Computed values

RPBE gives Ge diffusion along the coincidence interface between Cu (111) and the N-terminated (0001) face of WC-type TaN (domain-matched at 4:3 surface unit cells, 30° twist, TaN carrying strains of -0.6% and -0.6%) (remark: the same calculation in r2SCAN missed its lab check; an idealized interface) a segregation energy, E_seg, with respect to the most stable bulk site in Cu (negative for attraction) of -0.05 eV. RPBE gives Mn diffusion along the coincidence interface of Cu(111) with β-Si₃N₄(0001) (domain-matched at 9:1 surface unit cells, 0° twist, Si₃N₄ carrying strains of -0.3% and -0.3%) (remark: the same calculation in r2SCAN missed its lab check; an idealized interface) a segregation energy, E_seg, with respect to the most stable bulk site in Cu (negative for attraction) of -0.45 eV. r2SCAN meta-GGA predicts that Mg diffusion along the Σ13 (320)[001] symmetric tilt grain boundary in fcc Cu (remark: this method missed its lab check) has a segregation energy, E_seg, with respect to the most stable bulk site in Cu (negative for attraction) of -0.72 eV. RPBE predicts that bismuth diffusion along the CSL heterointerface of Cu(111) and Ru(0001) (13:12 coincidence cell, rotation angle 16.1°, Ru strained by -2.7% and -2.7%) (remark: the same calculation in r2SCAN missed its lab check; an idealized interface) has a segregation energy, E_seg, with respect to the most stable bulk site in Cu (negative for attraction) of -0.57 eV.